Computed values

low-density a-InGaZnO4 (ρ = 5.53 g/cm³), O atom (bonded to 3 In and 1 Zn; 3.14 Å from the defect) at an O vacancy holding two H (charge +2; as one H on metal and a hydroxyl; the missing O was bonded to 1 In and 2 Ga; nearest metals Ga at 1.7 Å, In at 2.2 Å, Ga at 2.5 Å, Zn at 3.0 Å and Ga at 3.5 Å) by HSE06 on r²SCAN geometries (remark: such values missed their lab check; a learned potential made the glass) → ¹⁷O quadrupole coupling C_Q (eQV_zz/h) 1.80 MHz